Within WC, Cd3ZnSTe2Se [Pm] (remark: doubtful: it includes the strain energy of another functional's geometry) is found to have an E_mix (ref. Cd3ZnSTe3 and Cd3ZnSSe3, both Amm2) of 17.06 meV per atom.
Within HLE17, Cu substituting for Ni (next to 3 Fe and 9 Ni) in Fe3Co3Ni4 [P3m1] (6.25% Cu) is found to have a density of states N(E) averaged over approximately EF ± 0.4 eV of 0.880 states/eV per atom, a spin polarisation of the electronic states near the Fermi level of -74.26 % and a maximum site-projected spin moment of 2.789 μ_B.
The point defect Ta_W (site 2 of 3) in W3MoCrN5 [P3m1] (1 in 12) was studied in MS-PBEl, where its density of states N(E) averaged over approximately EF ± 0.4 eV equals 0.637 states/eV per atom.
La2In (001) [Pnma] (19.5 Å film) was studied in r2SCAN, where its work function φ equals 3.22 eV.
CaY2GaO [P4/mmm] was studied in HSE06, where its B0 equals 79 GPa.
The point defect Pb_Tl (site 2 of 2) in SrTl2SnCl6 [R3] (1 in 8) was studied in r2SCAN, where its total magnetic moment per cell equals 1 μ_B and its maximum site-projected spin moment equals 0.185 μ_B.
The neutral point defect Vac_In (site 2 of 2) in In5Ga3Te8 [I4/mmm] (32-atom cell, from the pure elements) was studied in PBEsol, where its formation enthalpy equals 0.71 eV.
Ca2AgGaN (010) [P21/m] (5.4 Å film) was studied in BEEF-vdW, where its work function φ equals 3.17 eV.
Ti2Co2NiSi4 (11-20) [P-3m1] (3.8 Å film) was studied in r2SCAN, where its mean nearest-neighbor separation equals 2.198 Å, its film thickness (nucleus to nucleus) equals 2.010 Å and its shortest interatomic distance equals 2.152 Å.
Co5CuGa4 (110) [P4/mmm] (8.0 Å film) was studied in BEEF-vdW, where its magnetic moment equals 0.33 Bohr magnetons per atom.
Within PBEsol, the neutral point defect Vac_Pt in Fe3CoPtNi3 [Fmmm] (32-atom cell) is found to have a density of states N(E) averaged over approximately EF ± 0.4 eV of 0.956 states/eV per atom, a spin polarisation of the electronic states near the Fermi level of -40.95 %, a total magnetic moment per cell of 47.09 μ_B and a maximum site-projected spin moment of 2.803 μ_B.
Within HSE06, the point defect Ga_Zn in MgTl2ZnF6 [Fm-3m] (1 in 4) is found to have a computed maximum gap around the Fermi energy of 4.877 eV and a computed ε(lowest unoccupied) − ε(highest occupied) of 0.000 eV.
Within r2SCAN, the neutral point defect Va_V in AgVF6 [C2/m] (32-atom cell) is found to have a total magnetic moment per cell of 3.001 μ_B and a maximum site-projected spin moment of 0.507 μ_B.
Pt2PdB [Cmcm] was studied in LDA (remark: doubtful: it includes the strain energy of another functional's geometry), where its enthalpy of formation equals -0.23 eV per atom.
Within LDA, the point defect Zn_Ga in ScAg2GaS4 [I-4] (1 in 5) (remark: doubtful: it includes the strain energy of another functional's geometry) is found to have a substitutional energy of 1.13 eV.
A 2D form of Hf4ZrSTe9 was studied in HSE06, where its work function φ equals 4.81 eV.